Calculations on the (100) surface of PbSnS2 (Pmmn) (8.2 Å film) with r²SCAN (remark: doubtful: it includes the strain energy of another functional's geometry) yield a surface energy of 0.12 J/m2.